DFT results

Calculations on ordered NaTa0.5Nb0.5O3 (space group R3, #146) with PBEsol yield an enthalpy of mixing ΔH_mix from the R3c end members NaNbO3 and NaTaO3 of 2.146 meV atom⁻¹.